Formula  Case  Functional  Remark  Molecular adsorption energy (negative if bound) [eV]
Si(100)-(2×1) with two H per dimer, one on each dimer atom  TiI4 adsorbed, simulation cell cross-section 1.18 nm²  HSE06-D3(BJ)//r2SCAN+rVV10  not checked against measurements  -0.81
amorphous HfO2 with 6.7 OH per nm²  HfI4 adsorbed on a full inhibitor layer of trimethoxy(propyl)silane (bound by Si(nPr)(OMe)3 + H* → SiC5H13O2* + CH4O; 2.5 per nm²), less one molecule per cell,, 1.19 nm² cell  HSE06-D3(BJ)//r2SCAN+rVV10  not checked against measurements; includes a rearrangement of the surface; one patch of a glass that a learned potential made  -1.87
a-SiO₂ with an OH site density of 4.1 sites/nm²  (1-ethyl-1,4-cyclohexadiene)(ethylbenzene)ruthenium adsorbed on a full inhibitor layer of acetic acid (bound by AcOH + OH* → C2H3O2* + H2O; 3.4 per nm²), less one molecule per cell,, simulation cell cross-section 1.45 nm²  rev-vdW-DF2//r2SCAN+rVV10  not checked against measurements; crowded by its periodic images; one patch of a glass that a learned potential made; the slab has a lower form  -0.75
a-Ta₂O₅ with an OH site density of 4.7 sites/nm²  butylphosphonic acid adsorbed, simulation cell cross-section 1.27 nm²  optB88-vdW//r2SCAN+rVV10  not checked against measurements; one patch of a glass that a learned potential made; the slab has a lower form  -2.25
Mo (110), bare  H2 adsorbed on a full inhibitor layer of pyrrole (bound by pyrrole → C4H4N* + ½ H2; 4.6 per nm²), simulation cell cross-section 1.54 nm²  optB88-vdW//r2SCAN+rVV10  r2SCAN+rVV10 missed its lab check on layers' densities and losses  -0.10
amorphous Si₃N₄ with 4.3×10¹⁴ cm⁻² NH₂ and 4.3×10¹⁴ cm⁻² NH  tricarbonyl(trimethylenemethane)ruthenium adsorbed on a full inhibitor layer of butyltrihydroxysilane (bound by Si(nBu)(OH)3 + NH2* → SiC4H11O3* + NH3; 3.4 per nm²), less one molecule per cell,, simulation cell cross-section 1.16 nm²  ωB97M-V//r2SCAN+rVV10  not checked against measurements; one patch of a glass that a learned potential made; the reference layer relaxed to a lower form; the slab has a lower form  -0.80
clean TiN(100) surface  bis(tert-butylimido)bis(dimethylamido)molybdenum adsorbed on a full inhibitor layer of bis(dimethylamino)dimethylsilane (bound by SiMe2(NMe2)2 → SiC4H12N* + C2H6N*; 1.1 per nm²), less one molecule per cell,, simulation cell cross-section 1.78 nm²  optB88-vdW//r2SCAN+rVV10  not checked against measurements  -3.39
amorphous Al2O3 with 7.2 OH per nm²  Mo(C6H6)2 adsorbed on a full inhibitor layer of (dimethylamino)trimethylsilane (bound by SiMe3(NMe2) + H* → SiC3H9* + C2H7N; 2.7 per nm²), less one molecule per cell,, 1.11 nm² cell  HSE06-D3(BJ)//r2SCAN+rVV10  not checked against measurements; a structure isn't fully relaxed; one patch of a glass that a learned potential made; the slab has a lower form  -1.09
W (110), bare  (cyclopentadienyl)trimethoxohafnium adsorbed on a full inhibitor layer of bis(dimethylamino)dimethylsilane (bound by SiMe2(NMe2)2 → SiC4H12N* + C2H6N*; 1.3 per nm²), less one molecule per cell,, simulation cell cross-section 1.48 nm²  r2SCAN+rVV10  not checked against measurements  -2.82
Ru (0001), bare  (cyclopentadienyl)tris(dimethylamido)hafnium adsorbed on a full inhibitor layer of 2,2,6,6-tetramethyl-3,5-heptanedione (enol) (bound by Hthd → C11H19O2* + ½ H2; 1.9 per nm²), less one molecule per cell,, simulation cell cross-section 1.57 nm²  r2SCAN+rVV10  not checked against measurements  -2.19
Cu₂O(100) with 5.6×10¹⁴ cm⁻² bridging OH (copper native oxide model)  aniline adsorbed, simulation cell cross-section 1.43 nm²  rev-vdW-DF2//r2SCAN+rVV10  not checked against measurements  -0.76
bare C54-phase TiSi₂(001)  MoO2Cl2 adsorbed on a full inhibitor layer of acetylacetone (enol) (bound by Hacac → C5H7O2* + H*; 2.6 per nm²), less one molecule per cell,, simulation cell cross-section 1.57 nm²  rev-vdW-DF2//r2SCAN+rVV10  not checked against measurements; the slab has a lower form  -3.98